HSE06 ΔSCF on r²SCAN geometries run on InGaZnO₄ [P2/m], Mg–Sn complex (MgZn–SnGa), Ga and Zn ordered in rows, charge +1, atom: O with 1 Ga at 1.91 Å, 1 Mg at 1.99 Å, 1 Sn at 1.99 Å and 1 Zn at 2.41 Å, 2.0 Å from the defect (remark: such values missed their lab check) finished: O 1s core-level shift relative to the same site in the perfect crystal = 0.73 eV, O 1s core-level binding energy shift relative to the average over O sites in the perfect crystal = 1.01 eV